α-cristobalite SiO$_{2}$(101) surface with 4.9 single silanol groups per nm², band of the O-H stretch of hydrogen-bonded OH bonded to Si (2 modes per cell) at the reacting site before the step Hf-O-H* + ZrCl4 → Hf-O-ZrCl3* + HCl (earlier: HfCl4 binds at O-H and loses Cl as HCl, then H2O replaces the grafted group's Cl with OH, releasing HCl (three times)), cell covering 1.6 square nanometres | rev-vdW-DF2 | mean length of the stretching bonds: 0.995 Å